Simulation summary

Within r²SCAN, a Ga atom (with a share of the trapped electrons; neighbours O at 1.87, 1.94 and 2.11 Å; nearest metal Zn at 2.33 Å; 1.09 Å from the defect) at an O vacancy holding one H (charge -1; as H on metal; the missing O was bonded to 2 In and 1 Zn; nearest metals Ga at 1.1 Å, Zn at 1.8 Å, Zn at 2.0 Å, In at 3.3 Å and Zn at 3.4 Å) in amorphous In-Ga-Zn-O (In:Ga:Zn = 3:1:1) (remark: a learned potential made the glass; it may ionize in a larger cell; metals trap two of the electrons, and in HSE06 such forms are almost never as stable as charge +1) is found to have a defect-induced increase in the s-electron population of the atom's sphere of 0.13.

A Ga atom (with a share of the trapped electrons; neighbours O at 1.90, 1.93 and 2.14 Å; nearest metal Ga at 2.55 Å; 1.46 Å from the defect) at an O vacancy (charge 0; the missing O was bonded to 2 Ga and 1 Zn; nearest metals Ga at 1.5 Å, Ga at 1.8 Å, Ga at 3.2 Å, Zn at 3.3 Å and Zn at 3.4 Å) in amorphous In-Ga-Zn oxide (In:Ga:Zn = 1:1:2) was studied in r²SCAN (remark: a learned potential made the glass; includes a lasting rearrangement of the glass), where its defect-induced increase in the s-electron population of the atom's sphere equals 0.13.

An In atom (with a share of the trapped electrons; neighbours O at 2.15, 2.17, 2.19 and 2.30 Å; nearest metal In at 2.91 Å; 2.95 Å from the defect) at interstitial H (charge -1; as a hydroxyl; nearest metals Zn at 2.5 Å, Ga at 2.5 Å, In at 2.8 Å, Zn at 2.8 Å and In at 3.0 Å) in amorphous In-Ga-Zn oxide (In:Ga:Zn = 2:2:1) was studied in r²SCAN (remark: a learned potential made the glass; metals trap two of the electrons, and in HSE06 such forms are almost never as stable as charge +1), where its defect-induced increase in the s-electron population of the atom's sphere equals 0.10.

Within r²SCAN, an In atom (with a share of the trapped electrons; neighbours O at 2.14, 2.18, 2.23 and 2.35 Å; nearest metal Ga at 2.70 Å; 3.79 Å from the defect) at an O vacancy holding one H (charge -1; as H on metal; the missing O was bonded to 1 In and 2 Ga; nearest metals Ga at 1.8 Å, In at 2.0 Å, Ga at 2.7 Å, Ga at 3.0 Å and Ga at 3.5 Å) in a-In-Ga-O (cation ratio In:Ga = 3:1) (remark: a learned potential made the glass; it may ionize in a larger cell; metals trap two of the electrons, and in HSE06 such forms are almost never as stable as charge +1) is found to have a defect-induced increase in the s-electron population of the atom's sphere of 0.16.

Within r²SCAN, an In atom (with a share of the trapped electrons; neighbours O at 2.11, 2.23, 2.27 and 2.43 Å; nearest metal In at 2.82 Å; 4.17 Å from the defect) at interstitial H (charge -1; as a hydroxyl; nearest metals In at 2.4 Å, In at 2.6 Å, In at 2.6 Å, Ga at 2.7 Å and In at 3.0 Å) in amorphous In-Ga-Zn oxide (In:Ga:Zn = 5:1:3) (remark: a learned potential made the glass; the structure isn't a minimum in HSE06; it may ionize in a larger cell; metals trap two of the electrons, and in HSE06 such forms are almost never as stable as charge +1) is found to have a defect-induced increase in the s-electron population of the atom's sphere of 0.18.

An In atom (with a share of the trapped electrons; neighbours O at 2.07, 2.18 and 2.38 Å; nearest metal Ga at 2.81 Å; 4.03 Å from the defect) at an O vacancy holding one H (charge -1; as H on metal; the missing O was bonded to 3 In and 1 Zn; nearest metals In at 2.1 Å, Zn at 2.3 Å, In at 2.5 Å, In at 2.8 Å and Ga at 3.0 Å) in amorphous InGaZnO4 (a-InGaZnO4) was studied in r²SCAN (remark: a learned potential made the glass; it may ionize in a larger cell; metals trap two of the electrons, and in HSE06 such forms are almost never as stable as charge +1; includes a lasting rearrangement of the glass), where its defect-induced increase in the s-electron population of the atom's sphere equals 0.32.

Within r²SCAN, a Zn atom (with a share of the trapped electrons; neighbours O at 1.95, 1.98 and 2.13 Å; nearest metal In at 2.72 Å; 1.77 Å from the defect) at an O vacancy (charge 0; the missing O was bonded to 3 In and 1 Zn; nearest metals Zn at 1.8 Å, In at 2.1 Å, In at 2.6 Å, In at 2.7 Å and Ga at 3.1 Å) in amorphous In-Ga-Zn-O (In:Ga:Zn = 4:2:3) (remark: a learned potential made the glass) is found to have a defect-induced increase in the s-electron population of the atom's sphere of 0.05.

A Ga atom (with a share of the trapped electrons; neighbours O at 1.85, 1.93 and 1.98 Å; nearest metal Ga at 2.41 Å; 4.66 Å from the defect) at interstitial H (charge -1; as a hydroxyl; nearest metals Ga at 2.4 Å, Zn at 2.5 Å, Zn at 2.5 Å, In at 2.5 Å and Zn at 2.6 Å) in amorphous In-Ga-Zn-O (In:Ga:Zn = 2:1:3) was studied in r²SCAN (remark: a learned potential made the glass; it may ionize in a larger cell; metals trap two of the electrons, and in HSE06 such forms are almost never as stable as charge +1; includes a lasting rearrangement of the glass), where its defect-induced increase in the s-electron population of the atom's sphere equals 0.16.

Within r²SCAN, an In atom (with a share of the trapped electrons; neighbours O at 2.11, 2.19, 2.34 and 2.43 Å; H at 2.22 Å; nearest metal Ga at 2.60 Å; 2.13 Å from the defect) at an O vacancy holding one H (charge -1; as H on metal; the missing O was bonded to 1 In, 1 Ga and 1 Zn; nearest metals Ga at 1.7 Å, In at 2.1 Å, Zn at 2.5 Å, Ga at 2.9 Å and Ga at 3.1 Å) in amorphous In-Ga-Zn-O (In:Ga:Zn = 1:2:1) (remark: a learned potential made the glass; it may ionize in a larger cell; metals trap two of the electrons, and in HSE06 such forms are almost never as stable as charge +1) is found to have a defect-induced increase in the s-electron population of the atom's sphere of 0.14.

An In atom (with a share of the trapped electrons; neighbours O at 2.08, 2.16, 2.24 and 2.35 Å; nearest metal Ga at 2.70 Å; 2.13 Å from the defect) at an O vacancy holding one H (charge -1; as H on metal; the missing O was bonded to 3 Ga; nearest metals Ga at 1.4 Å, In at 2.1 Å, Zn at 2.4 Å, Ga at 3.3 Å and Ga at 3.4 Å) in amorphous In-Ga-Zn-O (In:Ga:Zn = 1:3:2) was studied in r²SCAN (remark: a learned potential made the glass; metals trap two of the electrons, and in HSE06 such forms are almost never as stable as charge +1), where its defect-induced increase in the s-electron population of the atom's sphere equals 0.13.

An In atom (with a share of the trapped electrons; neighbours O at 2.08, 2.09, 2.27 and 2.31 Å; nearest metal In at 2.83 Å; 2.79 Å from the defect) at interstitial H (charge -1; as a hydroxyl; nearest metals In at 2.6 Å, In at 2.7 Å, In at 2.8 Å, In at 2.8 Å and In at 3.1 Å) in amorphous In2O3 (a-In2O3) was studied in r²SCAN (remark: a learned potential made the glass; it may ionize in a larger cell; metals trap two of the electrons, and in HSE06 such forms are almost never as stable as charge +1; includes a lasting rearrangement of the glass), where its defect-induced increase in the s-electron population of the atom's sphere equals 0.09.

An In atom (with a share of the trapped electrons; neighbours O at 2.15, 2.22 and 2.49 Å; nearest metal Zn at 2.96 Å; 3.93 Å from the defect) at interstitial H (charge -1; as a hydroxyl; nearest metals Zn at 2.4 Å, Zn at 2.4 Å, Zn at 2.6 Å, In at 2.6 Å and In at 2.7 Å) in amorphous In-Ga-Zn-O (In:Ga:Zn = 3:1:2) was studied in r²SCAN (remark: a learned potential made the glass; it may ionize in a larger cell; metals trap two of the electrons, and in HSE06 such forms are almost never as stable as charge +1), where its defect-induced increase in the s-electron population of the atom's sphere equals 0.31.

Within r²SCAN, a Ga atom (with a share of the trapped electrons; neighbours O at 1.85, 1.87 and 1.98 Å; nearest metal Ga at 2.60 Å; 1.66 Å from the defect) at an O vacancy (charge 0; the missing O was bonded to 2 Ga and 1 Zn; nearest metals Ga at 1.5 Å, Ga at 1.7 Å, Zn at 2.2 Å, Ga at 3.2 Å and Ga at 3.3 Å) in a-Ga-Zn-O (cation ratio Ga:Zn = 2:1) (remark: a learned potential made the glass) is found to have a defect-induced increase in the s-electron population of the atom's sphere of 0.08.

An In atom (with a share of the trapped electrons; neighbours O at 2.16, 2.18, 2.26, 2.33 and 2.62 Å; nearest metal In at 2.76 Å; 2.53 Å from the defect) at interstitial H (charge -1; as a hydroxyl; nearest metals In at 2.5 Å, In at 2.6 Å, In at 2.6 Å, In at 2.7 Å and In at 3.0 Å) in a-In-Zn-O (cation ratio In:Zn = 5:1) was studied in r²SCAN (remark: a learned potential made the glass; it may ionize in a larger cell; metals trap two of the electrons, and in HSE06 such forms are almost never as stable as charge +1; includes a lasting rearrangement of the glass), where its defect-induced increase in the s-electron population of the atom's sphere equals 0.13.

Within r²SCAN, a Zn atom (with a share of the trapped electrons; neighbours O at 2.01, 2.05 and 2.21 Å; nearest metal Zn at 2.68 Å; 2.54 Å from the defect) at interstitial H (charge -1; as a hydroxyl; nearest metals In at 2.3 Å, Zn at 2.4 Å, Zn at 2.5 Å, Zn at 2.5 Å and Zn at 2.6 Å) in amorphous In-Zn oxide (In:Zn = 1:5) (remark: a learned potential made the glass; metals trap two of the electrons, and in HSE06 such forms are almost never as stable as charge +1) is found to have a defect-induced increase in the s-electron population of the atom's sphere of 0.07.

An In atom (with a share of the trapped electrons; neighbours O at 2.11, 2.21, 2.30 and 2.38 Å; nearest metal Zn at 2.86 Å; 1.42 Å from the defect) at an O vacancy holding one H (charge -1; as H on metal; the missing O was bonded to 1 In and 3 Zn; nearest metals In at 1.4 Å, Zn at 1.8 Å, Zn at 2.1 Å, Zn at 2.7 Å and Zn at 3.3 Å) in amorphous In-Zn oxide (In:Zn = 1:3) was studied in r²SCAN (remark: a learned potential made the glass; it may ionize in a larger cell; metals trap two of the electrons, and in HSE06 such forms are almost never as stable as charge +1), where its defect-induced increase in the s-electron population of the atom's sphere equals 0.11.